Task: estimate the rev-vdW-DF2 result for scission of a ring bond in cyclo[C(C)CCHCHCH]*, yielding CCHCHCHCC*, on Rh(211).
Answer: C-C distance in the transition state (breaking bond) 2.00 Å, magnitude of the transition state's imaginary frequency (rigid slab) 438 cm-1, net Bader charge on the adsorbate in the transition state -0.76 e and zero-point correction to the forward barrier -0.07 eV

Q: What does rev-vdW-DF2 give for the reaction CH2C* → CH2* + C* on Al-terminated Al3Ti(110) (remark: the saddle has no imaginary mode on a rigid slab)?
A: The C-C distance in the transition state (breaking bond) is 2.38 Å, the net Bader charge on the adsorbate in the transition state is -3.22 e and the zero-point correction to the forward barrier is -0.11 eV.

Q: What does rev-vdW-DF2 give for the splitting of an adsorbed CCCC molecule into 2 C2 adspecies on Ru(101̄5)?
A: The C-C distance in the transition state (breaking bond) is 1.90 Å, the magnitude of the transition state's imaginary frequency (rigid slab) is 574 cm-1, the net Bader charge on the adsorbate in the transition state is -1.60 e and the zero-point correction to the forward barrier is -0.06 eV.

Q: What does rev-vdW-DF2 give for CHCCHCHC* dissociation into CCHCHC* and CH* on Co(0001)?
A: The C-C distance in the transition state (breaking bond) is 1.89 Å, the magnitude of the transition state's imaginary frequency (rigid slab) is 453 cm-1, the net Bader charge on the adsorbate in the transition state is -1.34 e and the zero-point correction to the forward barrier is -0.07 eV.

Q: What does rev-vdW-DF2 give for CHCO* dissociation into CH* and CO* on Ir(211)?
A: The C-C distance in the transition state (breaking bond) is 1.61 Å, the magnitude of the transition state's imaginary frequency (rigid slab) is 379 cm-1, the net Bader charge on the adsorbate in the transition state is -0.38 e and the zero-point correction to the forward barrier is -0.05 eV.

Q: What does rev-vdW-DF2 give for cyclo[C(CCH)CHCHCHCH]* → cyclo[C(C)CHCHCHCH]* + CH* on the Mo(110) surface?
A: The C-C distance in the transition state (breaking bond) is 2.07 Å, the magnitude of the transition state's imaginary frequency (rigid slab) is 405 cm-1, the net Bader charge on the adsorbate in the transition state is -2.21 e and the zero-point correction to the forward barrier is -0.08 eV.

Q: What does rev-vdW-DF2 give for CHC(CH)OH* dissociation into CHCOH* and CH* on Ni(111) (remark: the barrier may be too low, as DFT didn't follow the whole path)?
A: The C-C distance in the transition state (breaking bond) is 1.92 Å, the magnitude of the transition state's imaginary frequency (rigid slab) is 234 cm-1, the net Bader charge on the adsorbate in the transition state is -0.78 e and the zero-point correction to the forward barrier is -0.06 eV.

Q: What does rev-vdW-DF2 give for the reaction CHCCHCHC* → CCHCHC* + CH* on Mo/Si-terminated tetragonal MoSi2(110)?
A: The C-C distance in the transition state (breaking bond) is 2.37 Å, the magnitude of the transition state's imaginary frequency (rigid slab) is 247 cm-1, the net Bader charge on the adsorbate in the transition state is -3.79 e and the zero-point correction to the forward barrier is -0.07 eV.

Task: estimate the rev-vdW-DF2 result for bond scission in CHCHCHCCH* to give CHCHCHC* and CH* on NiSi(010) with a mixed Ni–Si termination (axis convention b < a < c) (remark: the surface itself rearranges).
Answer: C-C distance in the transition state (breaking bond) 2.05 Å, magnitude of the transition state's imaginary frequency (rigid slab) 239 cm-1, net Bader charge on the adsorbate in the transition state -2.98 e and zero-point correction to the forward barrier -0.07 eV

Task: estimate the rev-vdW-DF2 result for CH₃C(C)NCCHN* dissociation into CH₃C(C)NC* and HCN* on the Al/Co-terminated CoAl(110) surface.
Answer: C-C distance in the transition state (breaking bond) 1.81 Å, magnitude of the transition state's imaginary frequency (rigid slab) 385 cm-1, net Bader charge on the adsorbate in the transition state -2.72 e and zero-point correction to the forward barrier -0.11 eV

Task: estimate the rev-vdW-DF2 result for CH₃CH* → CH₃* + CH* on Si-terminated NiSi₂(111).
Answer: C-C distance in the transition state (breaking bond) 2.09 Å, magnitude of the transition state's imaginary frequency (rigid slab) 462 cm-1, net Bader charge on the adsorbate in the transition state -1.15 e and zero-point correction to the forward barrier -0.10 eV